RbAgCeBr$_{6}$ (space group P-31c) was studied in r2SCAN + SOC, where its magnitude of the valence-band spin splitting equals 0.00 meV, its k-linear spin-splitting coefficient of the valence band equals 0.00 eV Å, its CB spin splitting equals 0.00 meV and its conduction band spin splitting parameter α$_{c}$ equals 0.00 eV Å.

Within r2SCAN + SOC, AgRhS$_{2}$ (space group P6$_{3}$/mmc) is found to have a magnitude of the valence-band spin splitting of 0.00 meV, a k-linear spin-splitting coefficient of the valence band of 0.00 eV Å, a CB spin splitting of 0.00 meV and a conduction band spin splitting parameter α$_{c}$ of 0.00 eV Å.

Li$_{5}$SiN$_{3}$ (space group C2/c) was studied in r2SCAN + SOC, where its magnitude of the valence-band spin splitting equals 0.00 meV, its k-linear spin-splitting coefficient of the valence band equals 0.00 eV Å, its CB spin splitting equals 0.00 meV and its conduction band spin splitting parameter α$_{c}$ equals 0.00 eV Å.

Ti$_{3}$Pd$_{4}$Sb$_{4}$ (space group I-42m) was studied in r2SCAN + SOC, where its magnitude of the valence-band spin splitting equals 1 meV, its k-linear spin-splitting coefficient of the valence band equals 0.09 eV Å, its CB spin splitting equals 5 meV and its conduction band spin splitting parameter α$_{c}$ equals 0.08 eV Å.

KSrF$_{3}$ (space group Pnma) was studied in r2SCAN + SOC, where its magnitude of the valence-band spin splitting equals 0.00 meV, its k-linear spin-splitting coefficient of the valence band equals 0.00 eV Å, its CB spin splitting equals 0.00 meV and its conduction band spin splitting parameter α$_{c}$ equals 0.00 eV Å.

Within r2SCAN + SOC, BiGaAl2Se6 (space group C2/c) is found to have a magnitude of the valence-band spin splitting of 0.00 meV, a k-linear spin-splitting coefficient of the valence band of 0.00 eV Å, a CB spin splitting of 0.00 meV and a conduction band spin splitting parameter α$_{c}$ of 0.00 eV Å.

Within r2SCAN + SOC, Bi$_{2}$ScO$_{4}$I (space group P4/mmm) is found to have a magnitude of the valence-band spin splitting of 0.00 meV, a k-linear spin-splitting coefficient of the valence band of 0.00 eV Å, a CB spin splitting of 0.00 meV and a conduction band spin splitting parameter α$_{c}$ of 0.00 eV Å.

Within r2SCAN + SOC, Ca$_{3}$MgTe$_{4}$ (space group P4/mmm) is found to have a magnitude of the valence-band spin splitting of 0.00 meV, a k-linear spin-splitting coefficient of the valence band of 0.00 eV Å, a CB spin splitting of 0.00 meV and a conduction band spin splitting parameter α$_{c}$ of 0.00 eV Å.

Within r2SCAN + SOC, Ba$_{3}$Pb$_{2}$ThO$_{9}$ (space group P-3m1) is found to have a magnitude of the valence-band spin splitting of 0.00 meV, a k-linear spin-splitting coefficient of the valence band of 0.00 eV Å, a CB spin splitting of 0.00 meV and a conduction band spin splitting parameter α$_{c}$ of 0.00 eV Å.

Within r2SCAN + SOC, TaIrSe$_{4}$ (space group Cm) is found to have a magnitude of the valence-band spin splitting of 150 meV, a k-linear spin-splitting coefficient of the valence band of 1.6 eV Å, a CB spin splitting of 7 meV and a conduction band spin splitting parameter α$_{c}$ of 0.37 eV Å.

SrYAgS$_{3}$ (space group C2/m) was studied in r2SCAN + SOC, where its magnitude of the valence-band spin splitting equals 0.00 meV, its k-linear spin-splitting coefficient of the valence band equals 0.00 eV Å, its CB spin splitting equals 0.00 meV and its conduction band spin splitting parameter α$_{c}$ equals 0.00 eV Å.

Within r2SCAN + SOC, RbCaScCl6 (space group P-31c) is found to have a magnitude of the valence-band spin splitting of 0.00 meV, a k-linear spin-splitting coefficient of the valence band of 0.00 eV Å, a CB spin splitting of 0.00 meV and a conduction band spin splitting parameter α$_{c}$ of 0.00 eV Å.

Within r2SCAN + SOC, TeO$_{2}$ (space group Pmc2$_{1}$) is found to have a magnitude of the valence-band spin splitting of 13 meV, a CB spin splitting of 0.00 meV and a conduction band spin splitting parameter α$_{c}$ of 0.11 eV Å.

Within r2SCAN + SOC, HfTeSe$_{4}$ (space group P2/m) is found to have a magnitude of the valence-band spin splitting of 0.00 meV, a k-linear spin-splitting coefficient of the valence band of 0.00 eV Å, a CB spin splitting of 0.00 meV and a conduction band spin splitting parameter α$_{c}$ of 0.00 eV Å.

KCuSeBr$_{6}$ (space group C2) was studied in r2SCAN + SOC, where its magnitude of the valence-band spin splitting equals 34 meV and its CB spin splitting equals 140 meV.

Within r2SCAN + SOC, ScGaO$_{3}$ (space group R-3) is found to have a magnitude of the valence-band spin splitting of 0.00 meV, a k-linear spin-splitting coefficient of the valence band of 0.00 eV Å, a CB spin splitting of 0.00 meV and a conduction band spin splitting parameter α$_{c}$ of 0.00 eV Å.